Simulation summary

[r2SCAN+rVV10] In4Al2S9 in P2_1: rigidity modulus = 18 GPa, Young modulus = 47 GPa
[r2SCAN meta-GGA] NaAgGa2O4 in P21, (101) surface (remark: may be polar): γ_surf = 0.96 J m⁻²
[r2SCAN meta-GGA] YSnGe in Cmcm, (111) surface: workfunction = 3.88 eV
[r2SCAN+U] Mg30ZnFeO32 in P4/mmm: enthalpy of formation = -2.95 eV/atom
[r2SCAN+rVV10] Mg5In4Ga4Se17 in I-4: net magnetization = 0.00 Bohr magnetons per atom
[r2SCAN+rVV10] HgZn4BeTe6 in C222: mass per unit volume = 6.10 g/cm3, E_coh per atom = 2.65 eV/atom
[r2SCAN meta-GGA] CmN in Fm-3m: formation energy ΔEcp relative to the most competing phases = -272 meV atom⁻¹, density of states at the Fermi energy = 0.10 per eV per atom
[r2SCAN+U] La2Ti2O7 in Cmc21: enthalpy of formation = -3.65 eV/atom
[r2SCAN+rVV10] Cs2Na3Sc15In12Te32 in R-3m: mass per unit volume = 5.47 g/cm3, E_coh per atom = 3.86 eV/atom, density of states at the Fermi energy = 0.099 per eV per atom
[r2SCAN+rVV10] AgI in I4/mmm, (118) surface (remark: perhaps lowered by a distortion): γ_surf = 0.23 J m⁻²
[HSE06 hybrid DFT] β-quartz silica: theoretical Eg = 7.50 eV; vs measured: SiO2 (quartz, P3121): band gap = 9.0 eV (approximate)
[r2SCAN meta-GGA] ordered Ba0.5Sr1.5TiGeO6 in P4/mmm: bulk modulus = 187 GPa
[r2SCAN meta-GGA] Mg3Co6IrZnP6 in R-3m: net magnetization = 0.00 Bohr magnetons per atom
[r2SCAN+rVV10] Li4Al2SbTe2I3 in P-4m2: bulk modulus = 26 GPa
[derived from HSE06, and from the study of a defect (r2SCAN, against HSE06's band edges, with one trapped carrier's self-interaction removed)] perovskite dysprosium orthogallate, Ga-site Zn (ZnGa) (remark: 4f levels left out): ΔE between dopant acceptor level EA and nearest band edge = 1.50 eV
[r2SCAN meta-GGA] LiCuAl in P-3m1: bulk modulus = 70 GPa
[r2SCAN meta-GGA] Ti2AuGa5 in P4/mmm: mass per unit volume = 8.50 g/cm3, formation energy ΔEcp relative to the most competing phases = 34 meV atom⁻¹, E_coh per atom = 3.76 eV/atom, density of states at the Fermi energy = 0.40 per eV per atom
[r2SCAN+rVV10] BaSrCdTe3 in Pnma: rigidity modulus = 17 GPa, Young modulus = 43 GPa
[r2SCAN+rVV10] ordered CuNbSe1.5S0.5 in P2_1/c, no spin: mean atomic volume = 17.9 A^3/atom
[r2SCAN meta-GGA] MgNiIr5CdB2 in P2/m, (100) surface, slab: large: *H2O adsorption energy ΔE from r2SCAN = -0.89 eV, *NH3 adsorption energy ΔE from r2SCAN = -1.38 eV, ΔEad(H2O) − ΔEad(NH3) from DFT with r²SCAN = 0.49 eV
[r2SCAN meta-GGA] Cs4Ta7Se14 in P6_3/m: rigidity modulus = 15 GPa, Young modulus = 41 GPa
[r2SCAN+rVV10] BiAsO4 in C2/c: net magnetization = 0.00 Bohr magnetons per atom
[r2SCAN+U+rVV10] BiCuO2 in C2/c: net magnetization = 0.00 Bohr magnetons per atom
[learned potential, on a structure that it relaxed and DFT didn't] Ru3Pt in R-3m, (11-20) surface: MLIP adsorption energy of H (MLIP-relaxed structure, no DFT relaxation) = -0.61 eV